Simulation summary

| crystal | case | method | remark | result |
|---|---|---|---|---|
| pair of neutral Li and Na atoms in vacuum | lowest electronic state found, spin-unrestricted | scalar-relativistic r2SCAN | - | number of unpaired electrons (n$_α$ − n$_β$) at r = 1.2 Å 0.00; number of unpaired electrons (n$_α$ − n$_β$) at r = 1.3 Å 0.00; number of unpaired electrons (n$_α$ − n$_β$) at r = 1.4 Å 0.00; number of unpaired electrons (n$_α$ − n$_β$) at r = 1.5 Å 0.00; number of unpaired electrons (n$_α$ − n$_β$) at r = 1.6 Å 0.00; number of unpaired electrons (n$_α$ − n$_β$) at r = 1.8 Å 0.00 |
| an isolated pair of neutral Ne and Lu atoms | lowest electronic state found, spin-unrestricted | scalar-relativistic PBE0 | unlike r2SCAN's | number of unpaired electrons (n$_α$ − n$_β$) at r = 0.7 Å 3; number of unpaired electrons (n$_α$ − n$_β$) at r = 0.8 Å 3 |
| pair of neutral Zr and Tc atoms in vacuum | lowest electronic state found, spin-unrestricted | scalar-relativistic r2SCAN | - | number of unpaired electrons (n$_α$ − n$_β$) at r = 0.3 Å 1; number of unpaired electrons (n$_α$ − n$_β$) at r = 0.35 Å 1; number of unpaired electrons (n$_α$ − n$_β$) at r = 0.5 Å 1; number of unpaired electrons (n$_α$ − n$_β$) at r = 0.6 Å 1; number of unpaired electrons (n$_α$ − n$_β$) at r = 0.7 Å 1; number of unpaired electrons (n$_α$ − n$_β$) at r = 0.8 Å 1 |
| an isolated pair of neutral Cu and Ga atoms | lowest electronic state found, spin-unrestricted | scalar-relativistic r2SCAN | - | number of unpaired electrons (n$_α$ − n$_β$) at r = 0.25 Å 2; number of unpaired electrons (n$_α$ − n$_β$) at r = 0.3 Å 2; number of unpaired electrons (n$_α$ − n$_β$) at r = 0.35 Å 2; number of unpaired electrons (n$_α$ − n$_β$) at r = 0.4 Å 2; number of unpaired electrons (n$_α$ − n$_β$) at r = 0.45 Å 2; number of unpaired electrons (n$_α$ − n$_β$) at r = 0.5 Å 2 |
| pair of neutral Br and Mo atoms in vacuum | lowest electronic state found, spin-unrestricted | scalar-relativistic Hartree-Fock | unlike r2SCAN's | number of unpaired electrons (n$_α$ − n$_β$) at r = 0.6 Å 3; number of unpaired electrons (n$_α$ − n$_β$) at r = 0.7 Å 3; number of unpaired electrons (n$_α$ − n$_β$) at r = 1.1 Å 3; number of unpaired electrons (n$_α$ − n$_β$) at r = 1.2 Å 3; number of unpaired electrons (n$_α$ − n$_β$) at r = 1.3 Å 5; number of unpaired electrons (n$_α$ − n$_β$) at r = 1.4 Å 5 |
| an isolated pair of neutral Cs and Au atoms | lowest electronic state found, spin-unrestricted | scalar-relativistic MP2 | unlike r2SCAN's | number of unpaired electrons (n$_α$ − n$_β$) at r = 0.5 Å 0.00 |
| pair of neutral Mg and Y atoms in vacuum | lowest electronic state found, spin-unrestricted | scalar-relativistic r2SCAN | spin-contaminated, so the true ground state's may differ | number of unpaired electrons (n$_α$ − n$_β$) at r = 1.8 Å 1; number of unpaired electrons (n$_α$ − n$_β$) at r = 2 Å 1; number of unpaired electrons (n$_α$ − n$_β$) at r = 2.2 Å 1; number of unpaired electrons (n$_α$ − n$_β$) at r = 3 Å 1 |
| pair of neutral C and Mn atoms in vacuum | lowest electronic state found, spin-unrestricted | scalar-relativistic r2SCAN | - | number of unpaired electrons (n$_α$ − n$_β$) at r = 0.1 Å 1; number of unpaired electrons (n$_α$ − n$_β$) at r = 0.125 Å 1; number of unpaired electrons (n$_α$ − n$_β$) at r = 0.15 Å 1; number of unpaired electrons (n$_α$ − n$_β$) at r = 0.2 Å 1; number of unpaired electrons (n$_α$ − n$_β$) at r = 0.25 Å 1; number of unpaired electrons (n$_α$ − n$_β$) at r = 0.3 Å 1 |
| pair of neutral Cl and K atoms in vacuum | lowest electronic state found, spin-unrestricted | scalar-relativistic LDA | unlike r2SCAN's | number of unpaired electrons (n$_α$ − n$_β$) at r = 0.7 Å 2; number of unpaired electrons (n$_α$ − n$_β$) at r = 1 Å 0.00 |
| pair of neutral C and Tc atoms in vacuum | lowest electronic state found, spin-unrestricted | scalar-relativistic ωB97M-V | unlike r2SCAN's | number of unpaired electrons (n$_α$ − n$_β$) at r = 1.3 Å 1; number of unpaired electrons (n$_α$ − n$_β$) at r = 1.4 Å 1 |
| an isolated pair of neutral V and Sr atoms | lowest electronic state found, spin-unrestricted | scalar-relativistic Hartree-Fock | unlike r2SCAN's | number of unpaired electrons (n$_α$ − n$_β$) at r = 0.3 Å 5; number of unpaired electrons (n$_α$ − n$_β$) at r = 1.2 Å 5; number of unpaired electrons (n$_α$ − n$_β$) at r = 1.3 Å 5; number of unpaired electrons (n$_α$ − n$_β$) at r = 1.4 Å 5; number of unpaired electrons (n$_α$ − n$_β$) at r = 1.5 Å 5; number of unpaired electrons (n$_α$ − n$_β$) at r = 2.6 Å 3 |
| an isolated pair of neutral Al and Ru atoms | lowest electronic state found, spin-unrestricted | scalar-relativistic r2SCAN | - | number of unpaired electrons (n$_α$ − n$_β$) at r = 1.2 Å 1; number of unpaired electrons (n$_α$ − n$_β$) at r = 1.3 Å 1; number of unpaired electrons (n$_α$ − n$_β$) at r = 1.4 Å 1; number of unpaired electrons (n$_α$ − n$_β$) at r = 1.5 Å 1; number of unpaired electrons (n$_α$ − n$_β$) at r = 1.6 Å 1 |
| pair of neutral Cs and Hg atoms in vacuum | lowest electronic state found, spin-unrestricted | scalar-relativistic r2SCAN | - | number of unpaired electrons (n$_α$ − n$_β$) at r = 1.5 Å 1; number of unpaired electrons (n$_α$ − n$_β$) at r = 1.6 Å 1; number of unpaired electrons (n$_α$ − n$_β$) at r = 1.8 Å 1; number of unpaired electrons (n$_α$ − n$_β$) at r = 2 Å 1; number of unpaired electrons (n$_α$ − n$_β$) at r = 2.2 Å 1; number of unpaired electrons (n$_α$ − n$_β$) at r = 2.4 Å 1 |
| pair of neutral S and Bi atoms in vacuum | lowest electronic state found, spin-unrestricted | scalar-relativistic r2SCAN | - | number of unpaired electrons (n$_α$ − n$_β$) at r = 0.7 Å 1; number of unpaired electrons (n$_α$ − n$_β$) at r = 0.8 Å 1; number of unpaired electrons (n$_α$ − n$_β$) at r = 0.9 Å 1; number of unpaired electrons (n$_α$ − n$_β$) at r = 1 Å 1; number of unpaired electrons (n$_α$ − n$_β$) at r = 1.1 Å 1; number of unpaired electrons (n$_α$ − n$_β$) at r = 1.2 Å 1 |
| pair of neutral Ir and Pt atoms in vacuum | lowest electronic state found, spin-unrestricted | scalar-relativistic MP2 | less sure, as one determinant describes the pair poorly; unlike r2SCAN's | number of unpaired electrons (n$_α$ − n$_β$) at r = 2.2 Å 5 |
| an isolated pair of neutral Pd and Ba atoms | lowest electronic state found, spin-unrestricted | scalar-relativistic r2SCAN | - | number of unpaired electrons (n$_α$ − n$_β$) at r = 0.35 Å 0.00; number of unpaired electrons (n$_α$ − n$_β$) at r = 0.4 Å 0.00; number of unpaired electrons (n$_α$ − n$_β$) at r = 0.45 Å 0.00; number of unpaired electrons (n$_α$ − n$_β$) at r = 0.5 Å 2; number of unpaired electrons (n$_α$ − n$_β$) at r = 0.7 Å 2; number of unpaired electrons (n$_α$ − n$_β$) at r = 0.8 Å 2 |
| pair of neutral Ba and Pt atoms in vacuum | lowest electronic state found, spin-unrestricted | scalar-relativistic MP2 | unlike r2SCAN's | number of unpaired electrons (n$_α$ − n$_β$) at r = 0.5 Å 0.00 |
| pair of neutral Na and K atoms in vacuum | lowest electronic state found, spin-unrestricted | scalar-relativistic r2SCAN | - | number of unpaired electrons (n$_α$ − n$_β$) at r = 1.6 Å 0.00; number of unpaired electrons (n$_α$ − n$_β$) at r = 1.8 Å 0.00; number of unpaired electrons (n$_α$ − n$_β$) at r = 2 Å 0.00; number of unpaired electrons (n$_α$ − n$_β$) at r = 2.2 Å 0.00; number of unpaired electrons (n$_α$ − n$_β$) at r = 2.4 Å 0.00; number of unpaired electrons (n$_α$ − n$_β$) at r = 2.6 Å 0.00 |
| pair of neutral Fe and Cu atoms in vacuum | lowest electronic state found, spin-unrestricted | scalar-relativistic r2SCAN | spin-contaminated, so the true ground state's may differ | number of unpaired electrons (n$_α$ − n$_β$) at r = 0.5 Å 1 |
| pair of neutral Se and Y atoms in vacuum | lowest electronic state found, spin-unrestricted | scalar-relativistic Hartree-Fock | unlike r2SCAN's | number of unpaired electrons (n$_α$ − n$_β$) at r = 0.35 Å 3; number of unpaired electrons (n$_α$ − n$_β$) at r = 1.5 Å 1 |
| pair of neutral K and Sn atoms in vacuum | lowest electronic state found, spin-unrestricted | scalar-relativistic CCSD(T) | unlike r2SCAN's | number of unpaired electrons (n$_α$ − n$_β$) at r = 0.9 Å 1 |
| pair of neutral Tl and Pb atoms in vacuum | lowest electronic state found, spin-unrestricted | scalar-relativistic LDA | unlike r2SCAN's | number of unpaired electrons (n$_α$ − n$_β$) at r = 2.2 Å 1 |
| pair of neutral Zr and Pd atoms in vacuum | lowest electronic state found, spin-unrestricted | scalar-relativistic LDA | unlike r2SCAN's | number of unpaired electrons (n$_α$ − n$_β$) at r = 0.45 Å 2; number of unpaired electrons (n$_α$ − n$_β$) at r = 0.5 Å 2 |
| pair of neutral Ne and La atoms in vacuum | lowest electronic state found, spin-unrestricted | scalar-relativistic LDA | unlike r2SCAN's | number of unpaired electrons (n$_α$ − n$_β$) at r = 0.45 Å 1; number of unpaired electrons (n$_α$ − n$_β$) at r = 0.5 Å 1; number of unpaired electrons (n$_α$ − n$_β$) at r = 2.8 Å 1; number of unpaired electrons (n$_α$ − n$_β$) at r = 3 Å 1 |